Calculations on a Pd-on-Al substitution in AlN (aluminium nitride) (charge +1, spin 1, about C3v symmetry, nucleus: Al with 4 N at 1.88 to 1.98 Å, 4.82 Å from the atom with the most spin) with PBEsol on HSE06 geometries yield an e²qQ/h of ²⁷Al of 7.04 MHz and a ∫(ρ↑ − ρ↓) dV over the atom's Voronoi cell of 0.000 electrons.
Calculations on F on O's site next to La on Al's site in alpha-Al2O3 [R-3c] (charge 0, spin 1/2, about C1 symmetry, nucleus: Al with 5 O at 1.78 to 2.07 Å, 2.79 Å from the atom with the most spin) with DD-PBE0 on HSE06 geometries (remark: this charge is never the stable one; the sign means little, as η is near 1) yield an e²qQ/h of ²⁷Al of -4.79 MHz.